Computed values

Formula  Case  Method  Remark  Result
TiCl4 adsorbed on hydroxylated m-HfO2(-111), 2.3 terminal + 2.3 bridging OH nm⁻²  molecular adsorption, coverage 0.76 nm⁻²  RPA@PBEsol//r²SCAN+rVV10  not checked against measurements; a bond of the surface opens  adsorption energy (negative if bound) -2.23 eV
amorphous Al2O3 with 7.2×10¹⁴ OH/cm²  reaction O-H* + WOCl4 → O-WOCl3* + HCl, 1.11 nm² supercell, gas pressure 10 Pa  transition-state theory on optB88-vdW//r²SCAN+rVV10  r2SCAN+rVV10 missed its lab check on sticking probabilities; a higher saddle may lie on the way; includes a surface proton's move; one patch of a glass that a learned potential made; other bonds change too; the slab has a lower form  log10 of the net rate per site in s⁻¹, ignoring competing reactions (150 °C) 4.1; log10 of the net rate per site in s⁻¹, ignoring competing reactions (250 °C) 4.1; log10 of the net rate per site in s⁻¹, ignoring competing reactions (350 °C) 4.1; log10 of the net rate per site in s⁻¹, ignoring competing reactions (450 °C) 4.0